Compound  Space group  Case  Theory  E_ads of intact H2O with the calculation's own functional [eV]
ordered GaSb0.5As0.5  Pna21  (100) face  r2SCAN+rVV10  -0.74